Calculated properties

Task: estimate the GLLB-SC result for MgPbP₂ in I4̄2d (ε_[001] = +2.4%, uniaxial).
Answer: theoretical smallest direct gap 1.179 eV

Task: estimate the GGA-PBEsol result for Ba₄Sn₂SO₇ in C2/m.
Answer: theoretical smallest direct gap 2.031 eV

Task: estimate the rVV10 result for C₂H₆Cl₅SeTa in Cmc2₁.
Answer: theoretical smallest direct gap 2.084 eV

Task: estimate the GW (G₀W₀@r2SCAN) result for Y4Bi2Se9 in P-1 (on the lattice of Bi2Sb4Se9).
Answer: theoretical smallest direct gap 2.540 eV

Task: estimate the HSE result for AgPS₃ in Immm.
Answer: theoretical smallest direct gap 2.455 eV and median energy of the optical transitions 8.007 eV

Q: What does HSE give for MgPb₃S₃Se in R3m ((0001) plane strained biaxially by +4.5%)?
A: The theoretical smallest direct gap is 1.066 eV and the median energy of the optical transitions is 3.761 eV.

Q: What does DSH give for SbAlO₃ in Cm (keeping the SbGaO₃ lattice)?
A: The theoretical smallest direct gap is 5.030 eV and the median energy of the optical transitions is 9.241 eV.

Task: estimate the LDA result for Na₃BrI₂ in Imm2.
Answer: theoretical smallest direct gap 3.388 eV

Q: What does HSE give for MgLa₂SnO₆ in R3̄ (keeping the MgLa₂VO₆ lattice)?
A: The theoretical smallest direct gap is 6.460 eV.

Q: What does HSE06+D3(BJ) give for bismuth diselenide (BiSe₂) in C2/m?
A: The theoretical smallest direct gap is 1.323 eV.

Q: What does rVV10 give for C₁₀H₁₀Cl₂CdN₆O₂ in P1̄ ((001) plane strained biaxially by -1.2%)?
A: The theoretical smallest direct gap is 2.418 eV.

Task: estimate the evGW0@r2SCAN result for lanthanum stannate pyrochlore.
Answer: theoretical smallest direct gap 4.892 eV
Experiment gives it an optical gap of 3.93 eV (cubic, hydrothermal powder, 13 nm crystallites, from absorption edge, UV-vis diffuse reflectance).

Q: What does mBJ give for BaCu₂O₂ in I4₁/amd ((110) plane strained biaxially by +3%)?
A: The theoretical smallest direct gap is 1.769 eV.

Task: estimate the RS-DDH result for SrMgBi₄O₈ in Cm.
Answer: theoretical smallest direct gap 3.522 eV

Task: estimate the HSE06+D3 result for C₁₃H₁₂N₂O₂ in P1̄ (+2.4% (001) biaxial strain, out-of-plane dimension fixed).
Answer: theoretical smallest direct gap 3.752 eV, hole mass (harmonic mean over directions) 5.073 m_e, energy relative to the unstrained cell -0.109 meV/atom and mean in-plane stress, positive in tension 0.396 GPa

Task: estimate the r²SCAN result for HfTi₃O₈ in P2.
Answer: theoretical smallest direct gap 3.158 eV